Formula  System  Theory  Remark  Result
HfO2/Si(001)  Si dangling bond (backed by three Si) with added Cl (charge 0; at the interface; nearest its centre are Cl at 1.1 Å, Si at 1.1 Å and Si at 2.8 Å) in a stack  PBEsol on HSE06 geometries  atoms' shifts narrowly missed their lab check; one small model of the interface  initial-state Si 2p binding-energy shift caused by the defect (one atom 1.1 Å from the defect's centre) 0.40 eV; initial-state Si 2p binding-energy shift caused by the defect (mean over 2 atoms 2.8 Å from the defect's centre) -0.17 eV; initial-state Si 2p binding-energy shift caused by the defect (one atom 2.9 Å from the defect's centre) 0.03 eV; initial-state O 1s binding-energy shift caused by the defect (one atom 3.2 Å from the defect's centre) 0.05 eV; initial-state Hf 4f binding-energy shift caused by the defect (one atom 3.3 Å from the defect's centre) -0.23 eV; initial-state O 1s binding-energy shift caused by the defect (one atom 3.6 Å from the defect's centre, the lower in value of 2 sorts there) -0.40 eV
SiO2 on Si0.75Ge0.25(110) strained to Si  Si dangling bond (backed by two O and one Si) with added Cl (charge 0; 1.8 Å into the amorphous SiO2 from the interface; nearest its centre are Cl at 1.0 Å, Si at 1.0 Å and O at 2.1 Å) in a stack  PBEsol on HSE06 geometries  atoms' shifts narrowly missed their lab check; one small model of the interface  initial-state Si 2p binding-energy shift caused by the defect (one atom 1.0 Å from the defect's centre) 0.61 eV; initial-state O 1s binding-energy shift caused by the defect (one atom 2.1 Å from the defect's centre) 0.08 eV; initial-state O 1s binding-energy shift caused by the defect (one atom 2.2 Å from the defect's centre) 0.17 eV; initial-state Si 2p binding-energy shift caused by the defect (one atom 2.7 Å from the defect's centre) 0.14 eV; initial-state Si 2p binding-energy shift caused by the defect (one atom 3.3 Å from the defect's centre) 0.03 eV; initial-state O 1s binding-energy shift caused by the defect (one atom 3.3 Å from the defect's centre) -0.07 eV